Calculated properties

Ba4CuAuSi6 [Fmm2, no. 42] by DFT-PBEsol => bulk modulus K 61 GPa
CaNi2Pd2Ga6 [Amm2, no. 38] by r2SCAN-L (remark: doubtful: it includes the strain energy of another functional's geometry) => E_form -0.5 eV per atom